Simulation summary

- Ca2MgSn5 (Pbam): DFT-r2SCAN ρ × λ (worst axis) 20.0 ×10⁻¹⁶ Ω m²
- Cr2MnPd9 (P4/mmm): r2SCAN + spin-orbit coupling MAE/V -0.22 MJ/m³, E_MCA -0.080 meV per magnetic atom
- NpPt (Cmcm): DFT-r2SCAN Np–Pt nearest-neighbor distance 2.93 Å
- BaRh2Bi2 (P2_1/m): r2SCAN+rVV10 stiffness matrix element C11 126 GPa, stiffness matrix element C12 60.0 GPa, stiffness matrix element C13 69.7 GPa, stiffness matrix element C22 132 GPa, stiffness matrix element C23 72.8 GPa, stiffness matrix element C33 115 GPa